Computed values

α-cristobalite SiO2(101) surface with 4.9 single silanol groups per nm², surface O atom (bonded to H and Si, and to La of the adsorbate; donating an H bond to O; 0.4 Å below the adsorbate-free surface's top heavy atom) beside the adsorbed product of the step La-O-H* + HfCl4 → La-O-HfCl3* + HCl (earlier: LaCp3 binds at O-H and loses Cp as CpH, then H2O replaces the grafted group's Cp with OH, releasing CpH (twice)), coverage = 0.61/nm2 by PBEsol ΔSCF on r2SCAN+rVV10 geometries (remark: its lab check passed, but had no case like this; the product may have lower forms) → O 1s binding energy (referenced to the vacuum level of the adsorbate-free surface, calibrated to one measured line) 537.96 eV, O 1s binding energy shift relative to the substrate peak 0.02 eV